compound  symmetry  theory  formation energy [eV per atom]
NbOsSb  F-43m  r²SCAN+rVV10  -0.4
perovskite samarium nickelate  Pnma, orthorhombic  r²SCAN+U  -2.5